Simulation summary

When Co on Mg's site in MgO (space group Fm-3m) (charge +2, spin 1/2, about D3d symmetry, nucleus: Co with 6 O at 1.92 Å, part of the defect and with the most spin) is calculated with PBEsol on HSE06 geometries (remark: transition-metal guests' couplings missed their lab check; a mean over unlike nuclei or directions; another electronic state than HSE06's; the orbital term is left out, and may be large), the A_iso(⁵⁹Co) is -108 MHz and the ⁵⁹Co dipolar hyperfine term A_dip (A_∥ = A_iso + 2A_dip) is -50.6 MHz.
When V2AlC (space group P63/mmc) (MAX-phase structure, in tension along [2-1-10], other stresses relaxed) is calculated with r2SCAN (remark: run without spin, though a magnetic state lies lower at the highest stress), the Cauchy stress at 1% tensile strain is 3.03 GPa, the Cauchy stress at 2.5% tensile strain is 7.27 GPa, the Cauchy stress at 5% tensile strain is 13.6 GPa, the Cauchy stress at 7.5% tensile strain is 18.9 GPa, the Cauchy stress at 10% tensile strain is 23.4 GPa and the Cauchy stress at 12.5% tensile strain is 27.0 GPa.
We ran r²SCAN+rVV10 on the etch step (*Ge)(*GeH)2Ge(OCH3) + HF(g) → (*Ge)(*GeH)GeF(OCH3) + *GeH2 (HF breaking the Ge-Ge chain bond) on Ge(110), with one H on each top Ge atom (1.36 nm² cell) and found that its Ge-F distance at the transition state (a bond that the reaction forms) is 2.06 Å, its Ge-H distance at the transition state (a bond that the reaction forms) is 1.70 Å, its scissile F–H bond length in the transition structure is 1.31 Å, its TS bond distance of the Ge–Ge bond cleaved in the reaction is 3.01 Å and its lower limit of the transition-state imaginary vibrational frequency is 762 1/cm.
When a substitutional rhenium impurity at the tin site in rutile SnO2 (space group P42/mnm, no. 136) (lowest-energy configuration for each charge state) is calculated with DD-r²SCAN (remark: not checked against measurements), the (1+/0) charge transition level above the VBM is 2.91 eV, the pressure dependence of the (+1/0) level above E_V, d(E_T − E_V)/dP is 15 meV/GPa and the pressure derivative of the (+1/0) level depth below the conduction-band minimum is 39 meV/GPa.
We ran RPBE//r²SCAN+rVV10 on the reaction AsH3(g) + Cl* → AsH2* + HCl(g) (exchange with a surface group; the molecule's H atom bonds to the surface group's Cl atom, and the rest of the molecule stays on the surface) at a surface In atom on otherwise clean InAs(110) surface (H adsorbed on a neighbouring As atom, 1.57 nm² slab cell) (remark: not checked against measurements; no saddle was found) and found that its activation barrier from the adsorbed state is 0.88 eV.
When a substitutional phosphorus impurity at the selenium site in orthorhombic Sb2Se3 (space group Pnma, no. 62) (4c Wyckoff site, 3 Sb neighbors at an average of 2.87 Å, chemical potentials referenced to the elemental phases (Δμ_i = 0)) is calculated with r²SCAN+rVV10 with HSE06 band edges (remark: not checked against measurements), the formation energy for E_F in the middle of the band gap is 1.16 eV and the thermodynamically stable charge state at E_F = E_VBM + E_g/2 is -1 e.
We ran collision-limit rate theory on r²SCAN-D4//ωB97X-D3(BJ) on the exchange reaction Ti(C2H5)F3(g) + Zn(C2H5)2(g) → Ti(C2H5)2F2(g) + Zn(C2H5)F(g) (remark: not checked against measurements; no saddle was found, and the real rate may be far lower) and found that its log10 of the upper-bound bimolecular rate constant in cm³/(molecule·s) at 100 °C (high-pressure limit) is -22.9, its log10 of the upper-bound bimolecular rate constant in cm³/(molecule·s) at 200 °C (high-pressure limit) is -20.1, its log10 of the upper-bound bimolecular rate constant in cm³/(molecule·s) at 300 °C (high-pressure limit) is -18.2 and its log10 of the upper-bound bimolecular rate constant in cm³/(molecule·s) at 400 °C (high-pressure limit) is -16.8.
We ran RPBE//rev-vdW-DF2 on atomic N on acac-precovered Ru(0001) (2.5 acac/nm²) (1.59 nm² cell, acac: acetylacetonate) (remark: the same calculation in rev-vdW-DF2 missed its lab check on clean surfaces) and found that its reaction energy of formation from gaseous NH3 and gaseous H2 is 0.08 eV.
We ran optB88-vdW//rev-vdW-DF2 on the Rh(acac)3 adsorbate on the (211) face of Rh bearing an adlayer of 10.1 hydrogen atoms per square nanometer (1.78 nm² cell, acac: acetylacetonate) (remark: the same calculation in rev-vdW-DF2 missed its lab check on clean surfaces) and found that its surface binding energy of the adsorbate, E_b (negative if bound) is -2.18 eV and its change in E_ads with respect to the pristine surface (positive = less strongly bound) is 0.80 eV.
We ran HSE06 on a Si dangling bond (backed by two Si and one Ge, a centre of the Pb family) with added S near the interface of SiO2 on Si0.75Ge0.25(001) coherently strained to Si (0.9 angstroms inside the Si0.75Ge0.25 from interface 1) (remark: one site in one model; the site was built around H, so may be tight; a lower structure may be missing; not checked against measurements) and found that its sulfur binding energy (positive when bound, relative to the free atom) for a charge-conserving reaction at q = 0 is 3.25 eV, its sulfur binding energy (positive when bound, relative to the free atom) for a charge-conserving reaction at q = -1 is 3.66 eV, its S binding energy E_b (free-atom reference, positive if bound, E_F at Si0.75Ge0.25 midgap) is 3.56 eV and its binding energy with respect to free atomic sulfur for a Fermi level at the Si0.75Ge0.25 conduction-band edge (positive means favourable) is 3.66 eV.
We ran r²SCAN with HSE06 band edges on a substitutional iridium impurity at the aluminum site in ordered In0.5Al0.5P (space group P-4m2, no. 115) (remark: a lower state may be missing; such peaks were too low in GaN) and found that its peak photon energy emitted if hole capture by the -1 charge state is radiative is 1.15 eV.
We ran ωB97M-V//ωB97X-D3(BJ) on the gas-phase dissociation Co(CO)2(NO)(PMe3)⁺ → Co(CO)2(PMe3) + NO⁺ (remark: not checked against measurements; far from the other functionals; spin-contaminated) and found that its dissociation energy D_0 is 4.43 eV.
When the band of the N-N stretch of NH2 bonded to N and Ru (mixed with the wag of NH2 bonded to N and Ru; one mode per cell) at the reacting site after the step O-Ru(EtCp)* + N2H4 → O-Ru(NHNH2)* + EtCpH (earlier: Ru(EtCp)(dmpd) binds at O-H and loses dmpd as Hdmpd; dmpd = 2,4-dimethylpentadienyl) on OH-terminated α-cristobalite SiO2(101) with 4.9 single Si-OH groups per nm² (A_cell = 1.6 nm²) is calculated with r²SCAN+rVV10 (remark: not checked against measurements; the product may have lower forms), the IR intensity per cell with the field normal to the surface is 0.0 km/mol.
When a substitutional tungsten impurity at the hafnium site complexed with a substitutional lanthanum impurity at the hafnium site in m-HfO2 (defect charge of +1) is calculated with r2SCAN (remark: such values missed their lab check), the initial-state O 1s core-level binding energy shift relative to the pristine crystal for an atom 1.3 Å from the defect center is 0.91 eV, the initial-state O 1s core-level binding energy shift relative to the pristine crystal for an atom 1.4 Å from the defect center is 1.27 eV, the initial-state O 1s core-level binding energy shift relative to the pristine crystal for an atom 2.4 Å from the defect center is 1.44 eV, the initial-state O 1s core-level binding energy shift relative to the pristine crystal for an atom 2.6 Å from the defect center is 0.33 eV, the initial-state O 1s core-level binding energy shift relative to the pristine crystal for an atom 2.7 Å from the defect center is -0.23 eV and the initial-state O 1s core-level binding energy shift relative to the pristine crystal for an atom 2.8 Å from the defect center is 0.07 eV.
When a substitutional zinc impurity at the aluminum site complexed with a substitutional gallium impurity at the aluminum site in α-Al2O3 (charge 0, spin 1/2, about C1 symmetry, nucleus: O with 2 Al at 1.81 to 1.89 Å, 1 Zn at 1.91 Å and 1 Ga at 2.01 Å, 4.1 Å from the atom with the most spin) is calculated with HSE06 (remark: HSE06, which gave the structure, may spread the hole too far), the isotropic ¹⁷O hyperfine constant A_iso is -8.89 MHz, the electron–nuclear dipolar coupling constant T for ¹⁷O (A∥ = A_iso + 2T) is -7.87 MHz, the ¹⁷O nuclear quadrupole coupling e²Qq/h is 2.32 MHz, the quadrupolar asymmetry parameter η_Q is 0.45, the Voronoi spin population of the atom is 0.045 electrons and the local s-channel spin population (PAW-sphere projection) is 0.001 electrons.
We ran RPBE ΔSCF on r²SCAN+rVV10 geometries on an O atom (in Cl2MoO; bonded to Mo, and to Si and Ti of the surface) of reacted MoOCl4 (split into Cl2Mo (on Si and Ti), O (on Si and Ti) and 2 × Cl (on Ti)) on clean C54-TiSi2(001) (surface concentration Γ = 0.64 nm⁻²) (remark: its lab check passed, but had no case like this; the thin slab distorts; the surface is metastable, as it has a lower form; other products may be lower) and found that its O 1s binding energy (referenced to the Fermi level, calibrated to one measured line) is 530.23 eV.
When a single adsorbed gold atom on (110)-oriented molybdenum strained 3% in biaxial tension is calculated with r²SCAN+rVV10, the shortest distance to an Mo atom at the most stable adsorption site is 2.69 Å, the vertical distance above the outermost atom of the clean surface, at the minimum-energy site is 2.03 Å, the Bader charge q in the most favorable site is -0.61 e and the adatom spin moment magnitude (Hirshfeld) at the preferred adsorption site is 0.00 Bohr magnetons.
We ran r²SCAN on HSE06 geometries on a substitutional rhenium impurity at the silicon site in beta-Si3N4 (space group P63/m, no. 176) (charge +1, spin 1, about Cs symmetry, nucleus: N with 2 Si at 1.76 Å and 1 Re at 1.94 Å, 1.94 Å from the atom with the most spin) (remark: in a test radical the isotropic part was over 25% off the all-electron value) and found that its ¹⁴N Fermi contact hyperfine constant is 0.83 MHz and its dipolar hyperfine coupling T of ¹⁴N (A∥ = A_iso + 2T) is 2.40 MHz.
When the gas-phase dissociative ionization e⁻ + IrCp(vtms)(CO) → IrCp(vtms)⁺ + CO + 2 e⁻ (vtms: vinyltrimethylsilane) is calculated with ωB97M-V//ωB97X-D3(BJ) (remark: not checked against measurements), the reaction threshold energy from thermochemistry at 0 K is 8.34 eV.
We ran HSE06 on Ir on Sc's site in cubic Sc2O3 (space group Ia-3) (on the 8a site with 6 O neighbours at a mean 2.12 Å, with the pure elements as reservoirs) (remark: a hybrid suits this metal reservoir poorly; not checked against measurements) and found that its formation energy for E_F in the middle of the band gap is 8.09 eV, its thermodynamically stable charge state at E_F = E_VBM + E_g/2 is 0.00 e, its E_f(q = +3, E_F = E_VBM) is 3.43 eV, its E_f(q = +2, E_F = E_VBM) is 4.13 eV, its E_f(q = +1, E_F = E_VBM) is 5.67 eV and its E_f(q = 0, E_F = E_VBM) is 8.09 eV.
We ran PBEsol ΔSCF on r²SCAN+rVV10 geometries on a surface Si atom (bonded to 3 Ge, and to N of the adsorbate; level with the adsorbate-free surface's top heavy atom) beside reacted NH (turned into NH2 (with H from the slab, on Si)) on (2×1)-reconstructed Si0.5Ge0.5(100) with each dimer atom capped by a single H (surface concentration Γ = 0.82 nm⁻²) (remark: one random arrangement of the alloy; other products may be lower) and found that its BE(Si 2p3/2) relative to E_vac of the surface prior to adsorption (single-line experimental calibration) is 104.63 eV and its silicon 2p3/2 core-electron binding energy shift (ΔCEBE) from the same level in the substrate is 0.55 eV.
We ran r²SCAN ΔSCF on HSE06 geometries on an In atom (bonded to 5 O at 2.07 to 2.44 Å; 5.2 Å from the defect's centre; 0.6 Å into the amorphous Al2O3 from the interface) at an O vacancy with added H (charge +3; 0.9 Å into the amorphous In3GaZn2O8 from the interface) in a stack of amorphous Al2O3/amorphous In3GaZn2O8 heterostructure (remark: atoms' shifts narrowly missed their lab check; one small model of the interface; includes a wider rearrangement of the stack; atoms move off their sites; the passivant doesn't stay bonded at the defect; includes this model's interface dipole) and found that its In 3d CLS vs. mean BE inside defect-free a-In3GaZn2O8 is 1.39 eV.
We ran PBE0-D3(BJ) on r²SCAN+rVV10 geometries on the reaction Ta-N + NH3 → Ta-NH2 + H-N of one molecule with one Ta-N bond in glassy Ta3N5 (single 1.97 Å bond picked for low TS energy, attacked Ta 5-fold coordinated by N, leaving N 3-fold coordinated by Ta with its other bonds at 100° and 135° to this one) (remark: a learned potential made the glass) and found that its theoretical electronic gap of the cell at k = 0 before the gas molecule enters is 3.08 eV and its theoretical supercell band gap at Γ with the unreacted molecule nearby is 2.75 eV.
We ran HSE06 on r²SCAN geometries on a Ga atom (neighbours O at 1.85, 1.86, 1.90 and 2.21 Å; H at 1.67 Å; nearest metal Ga at 2.94 Å; 1.67 Å from the defect) at an O vacancy holding two H (charge 0; as two H on metals; the missing O was bonded to 3 Ga; nearest metals Ga at 1.9 Å, Ga at 1.9 Å, Ga at 2.1 Å, Ga at 3.1 Å and Ga at 3.6 Å) in a-In-Ga-O (cation ratio In:Ga = 1:5) (remark: such values missed their lab check; a learned potential made the glass) and found that its gallium-71 quadrupolar coupling C_Q is 15.4 MHz and its η_Q is 0.74.